compound, symmetry, case, theory, remark, result
wurtzite AlN, P63mc, "Fe on Al's site, net spin 4 μB at charge +1 and 5 μB at charge 0", DD-r2SCAN, "from an extrapolated curve; such barriers missed their lab check, and real ones can be far lower", classical capture barrier from the configuration-coordinate curves (hole capture at charge 0) 0.01 eV
m-hafnium oxide, -, "Vac_Hf–W_Hf, net spin 1 μB at charge +1 and 0 μB at charge 0, in a metastable form at charge 0", HISS, "one charge is never the lowest (negative U); the host also self-traps holes; from an extrapolated curve; such barriers missed their lab check, and real ones can be far lower", classical capture barrier from the configuration-coordinate curves (hole capture at charge 0) 0.07 eV
diamond (carbon), -, "Co_C center, net spin 2 μB at charge -1 and 3 μB at charge -2", DD-r2SCAN, "such barriers missed their lab check, and real ones can be far lower", classical capture barrier from the configuration-coordinate curves (electron capture at charge -1) 0.68 eV; Marcus capture barrier (electron capture at charge -1) 0.65 eV
zinc-blende InP, F-43m, "Ni on In's site, net spin 3 μB at charge 0 and 2 μB at charge -1", DD-r2SCAN, "from an extrapolated curve; such barriers missed their lab check, and real ones can be far lower", classical capture barrier from the configuration-coordinate curves (electron capture at charge 0) 1.16 eV; classical capture barrier from the configuration-coordinate curves (hole capture at charge -1) 0.06 eV
diamond cubic silicon, Fd-3m, "Si_i center, net spin 1 μB at charge +1 and 0 μB at charge 0, in a metastable form at charge +1", DD-r2SCAN, "one charge is never the lowest (negative U); one vibration describes it poorly; from an extrapolated curve; such barriers missed their lab check, and real ones can be far lower", classical capture barrier from the configuration-coordinate curves (hole capture at charge 0) 0.00 eV
tetragonal strontium titanate, -, "Vac_Ti center, net spin 1 μB at charge -1 and 0 μB at charge -2, in a metastable form at charge -1", HISS, "one charge is never the lowest (negative U); depends on the cell's size; may include a distortion of the host itself; such barriers missed their lab check, and real ones can be far lower", classical capture barrier from the configuration-coordinate curves (electron capture at charge -1) 0.25 eV
sphalerite (zinc sulfide), -, "P_S center, net spin 0 μB at charge +1 and 1 μB at charge 0", r²SCAN, "the spin is unsure; one charge would lose its carrier to a band; one vibration describes it poorly; such barriers missed their lab check, and real ones can be far lower", classical capture barrier from the configuration-coordinate curves (electron capture at charge +1) 0.00 eV
beta-Si3N4, P63/m, "P on Si's site next to interstitial O, net spin 0 μB at charge +1 and 1 μB at charge 0, in a metastable form at charge +1", DD-r2SCAN, "it has rearranged away from the named sites; a lower electronic state was found; the pair isn't bound at some charges; one vibration describes it poorly; such barriers missed their lab check, and real ones can be far lower", classical capture barrier from the configuration-coordinate curves (hole capture at charge 0) 0.49 eV
HZO, Pc, "Al_Zr center, net spin 1 μB at charge 0 and 0 μB at charge -1", HSE, "the same atoms are lower as another defect; the host also self-traps holes; from an extrapolated curve; such barriers missed their lab check, and real ones can be far lower", classical capture barrier from the configuration-coordinate curves (hole capture at charge -1) 0.02 eV; Marcus capture barrier (hole capture at charge -1) 0.02 eV
monoclinic zirconia, -, "Ir_Zr center, net spin 1 μB at charge 0 and 0 μB at charge -1", HISS, "such barriers missed their lab check, and real ones can be far lower", classical capture barrier from the configuration-coordinate curves (electron capture at charge 0) 1.37 eV; Marcus capture barrier (electron capture at charge 0) 1.29 eV
bixbyite In2O3, Ia-3, "Au on In's site, on the In site with 6 O neighbours at a mean 2.19 Å, net spin 1 μB at charge +1 and 0 μB at charge 0, in a metastable form at charge +1", HISS, "one charge is never the lowest (negative U); such barriers missed their lab check, and real ones can be far lower", classical capture barrier from the configuration-coordinate curves (electron capture at charge +1) 0.17 eV; Marcus capture barrier (electron capture at charge +1) 0.28 eV
gallium antimonide-I, -, "O_Sb center, net spin 0 μB at charge +1 and 1 μB at charge 0", HISS, "one charge is never the lowest (negative U); from an extrapolated curve; such barriers missed their lab check, and real ones can be far lower", classical capture barrier from the configuration-coordinate curves (hole capture at charge 0) 0.04 eV
wurtzite gallium nitride, P63mc, "Vac_Ga–Be_Ga, net spin 2 μB at charge 0 and 3 μB at charge -1", HSE, "the same atoms are lower as another defect; may be a broken-symmetry spin state; the spin is unsure; the carrier changes its orbital on the way; from an extrapolated curve; such barriers missed their lab check, and real ones can be far lower", classical capture barrier from the configuration-coordinate curves (hole capture at charge -1) 0.10 eV
4H-silicon carbide, -, "Mg_Si–B_C, on the hexagonal site of C and the hexagonal site of Si, net spin 0 μB at charge +3 and 1 μB at charge +2, in a metastable form at charge +2", HISS, "it has rearranged away from the named sites; the same atoms are lower as another defect; one charge is never the lowest (negative U); from an extrapolated curve; such barriers missed their lab check, and real ones can be far lower", classical capture barrier from the configuration-coordinate curves (electron capture at charge +3) 1.24 eV
α-quartz silica, P3221, "O_i–P_Si, net spin 1 μB at charge 0 and 0 μB at charge -1, in a metastable form at charge -1", DD-r2SCAN, "such barriers missed their lab check, and real ones can be far lower", classical capture barrier from the configuration-coordinate curves (electron capture at charge 0) 1.48 eV; Marcus capture barrier (electron capture at charge 0) 1.50 eV; Marcus capture barrier (hole capture at charge -1) 2.13 eV
A-lanthanum oxide, -, "Ni_La center, net spin 1 μB at charge -2 and 0 μB at charge -3", HISS, "it has rearranged away from the named sites; a lower electronic state was found; the carrier changes its orbital on the way; such barriers missed their lab check, and real ones can be far lower", classical capture barrier from the configuration-coordinate curves (electron capture at charge -2) 0.20 eV; Marcus capture barrier (electron capture at charge -2) 0.14 eV
zinc-blende gallium arsenide, -, "N_i center, net spin 0 μB at charge +1 and 1 μB at charge 0, in a metastable form at charge +1", HSE, "such barriers missed their lab check, and real ones can be far lower", classical capture barrier from the configuration-coordinate curves (electron capture at charge +1) 2.37 eV; classical capture barrier from the configuration-coordinate curves (hole capture at charge 0) 0.02 eV; Marcus capture barrier (hole capture at charge 0) 0.02 eV
anatase TiO2, I41/amd, "Mn on Ti's site, net spin 4 μB at charge -1 and 5 μB at charge -2", r²SCAN, "the carrier changes its orbital on the way; one charge would lose its carrier to a band; the host also self-traps holes; from an extrapolated curve; such barriers missed their lab check, and real ones can be far lower", classical capture barrier from the configuration-coordinate curves (hole capture at charge -2) 0.37 eV; Marcus capture barrier (hole capture at charge -2) 0.92 eV
β-Ga2O3, C2/m, "N on O's site next to a vacancy of O, on the O site with 4 Ga neighbours at a mean 2.01 Å and the O site with 3 Ga neighbours at a mean 1.87 Å, net spin 0 μB at charge +3 and 1 μB at charge +2", HISS, "a lower electronic state was found; the pair isn't bound at some charges; from an extrapolated curve; such barriers missed their lab check, and real ones can be far lower", classical capture barrier from the configuration-coordinate curves (electron capture at charge +3) 0.03 eV; Marcus capture barrier (electron capture at charge +3) 0.01 eV
zinc-blende SiGe, F-43m, "P on Ge's site next to a vacancy of Si, an ordered alloy, net spin 0 μB at charge +1 and 1 μB at charge 0", DD-r2SCAN, "the carrier changes its orbital on the way; from an extrapolated curve; such barriers missed their lab check, and real ones can be far lower", classical capture barrier from the configuration-coordinate curves (electron capture at charge +1) 2.47 eV
argutite (germanium dioxide), -, "Fe_Ge center, net spin 2 μB at charge 0 and 3 μB at charge -1, in a metastable form at charge -1", HSE, "a lower electronic state was found; such barriers missed their lab check, and real ones can be far lower", classical capture barrier from the configuration-coordinate curves (electron capture at charge 0) 0.14 eV; Marcus capture barrier (electron capture at charge 0) 0.18 eV; classical capture barrier from the configuration-coordinate curves (hole capture at charge -1) 0.15 eV; Marcus capture barrier (hole capture at charge -1) 0.11 eV
C-type yttrium oxide, -, "Cl_O center, net spin 1 μB at charge 0 and 2 μB at charge -1", r²SCAN, "the carrier changes its orbital on the way; the host also self-traps holes; from an extrapolated curve; such barriers missed their lab check, and real ones can be far lower", classical capture barrier from the configuration-coordinate curves (hole capture at charge -1) 2.10 eV; Marcus capture barrier (hole capture at charge -1) 2.18 eV
sapphire (alumina), -, "Cu_Al center, net spin 2 μB at charge 0 and 1 μB at charge -1", r²SCAN, "such barriers missed their lab check, and real ones can be far lower", classical capture barrier from the configuration-coordinate curves (hole capture at charge -1) 0.53 eV; Marcus capture barrier (hole capture at charge -1) 0.40 eV
hafnon (hafnium silicate), -, "N_O center, net spin 0 μB at charge +1 and 1 μB at charge 0", DD-r2SCAN, "one charge is never the lowest (negative U); the same atoms are lower as another defect; the spin is unsure; a lower electronic state was found; one vibration describes it poorly; such barriers missed their lab check, and real ones can be far lower", classical capture barrier from the configuration-coordinate curves (hole capture at charge 0) 0.10 eV